First-principles data

With DFT-HSE06, we obtain for Fe1 Ru3 [C2/m, No. 12] (remark: not the ground state) a ΔH_f of 0.14 eV/atom.

With RPA@r2SCAN, we obtain for Pb1 S2 Sn1 [P21/m, No. 11] a ΔH_f of -0.64 eV/atom.

Calculations on Ge1 Mg2 Rh4 Zr1 [P4/mmm, No. 123] with OFR2 yield a ΔH_f of -0.69 eV/atom.

Calculations on In1 Nb2 Ru3 [P4/mmm, No. 123] with DFT-PBEsol yield a ΔH_f of -0.23 eV/atom.

Calculations on K1 Sc1 Te2 [R3m, No. 160] with revTPSS (remark: doubtful: it includes the strain energy of another functional's geometry) yield a ΔH_f of -1.22 eV/atom.

With DFT-PBEsol, we obtain for As5 B2 Ga2 In1 [R3m, No. 160] a ΔH_f of 0.08 eV/atom.

With DFT-PBEsol, we obtain for B2 Ca1 Ru3 [P6/mmm, No. 191] a ΔH_f of -0.25 eV/atom.

Calculations on Lu2 S2 Te1 [Immm, No. 71] with DFT-r2SCAN yield a ΔH_f of -2.09 eV/atom.

With DFT-r2SCAN, we obtain for Ag2 Pb1 Si1 Te4 [I-42m, No. 121] a ΔH_f of -0.16 eV/atom.

With rVV10, we obtain for Hf1 Mo4 Se10 [P-3m1, No. 164] a ΔH_f of -0.50 eV/atom.

Calculations on Hf2TiSnSe8 [C2/m] with r2SCAN+D3(BJ) yield a ΔH_f of -1.18 eV/atom.

With DFT (LDA), we obtain for Ba2 Bi1 Cs2 Sb1 [P-4m2, No. 115] a ΔH_f of -0.66 eV/atom.

With WC, we obtain for C6 Ge5 Pb3 [Cm, No. 8] (remark: doubtful: it includes the strain energy of another functional's geometry) a ΔH_f of 0.75 eV/atom.

With DFT (LDA), we obtain for O9 Sc4 Sr3 [R-3m, No. 166] a ΔH_f of -3.83 eV/atom.

With DFT-PBEsol, we obtain for RuAl2 [Fddd] a ΔH_f of -0.69 eV/atom.

Calculations on Ge3C [C2/m] with optB86b-vdW (remark: doubtful: it includes the strain energy of another functional's geometry) yield a ΔH_f of 0.43 eV/atom.

With PET-OMAD-S (machine-learned potential), we obtain for NaLiGa2S4 [I-4] a ΔH_f of -0.99 eV/atom.

With BLYP, we obtain for Fe4 In1 Ti6 Zn1 [I4/mmm, No. 139] (remark: doubtful: it includes the strain energy of another functional's geometry) a ΔH_f of -0.26 eV/atom.

Calculations on Bi1 Mn2 S1 [R-3m, No. 166] with DFT-r2SCAN yield a ΔH_f of -0.46 eV/atom.

Calculations on In4 P4 S1 Zn1 [R3m, No. 160] with r2SCAN+SOC yield a ΔH_f of -0.47 eV/atom.

Calculations on Be2 Cd1 Te5 Zn2 [R3m, No. 160] with SevenNet-l3i5 (machine-learned potential) yield a ΔH_f of -0.40 eV/atom.

With r2SCAN+SOC, we obtain for K1 Se4 Te1 Tl1 [Cm, No. 8] (remark: doubtful: it includes the strain energy of another functional's geometry) a ΔH_f of -0.46 eV/atom.

In experiments on Ba1 O4 Se1 (Pnma), the formation enthalpy is -1146.4 kJ/mol (single crystal, 298.15 K). With DFT-PBEsol, we obtain for Ba1 O4 Se1 [I41/amd, No. 141] a ΔH_f of -1.73 eV/atom.

Calculations on Cu2 Ge1 Ni2 [P-3m1, No. 164] with DFT-PBEsol yield a ΔH_f of -0.01 eV/atom.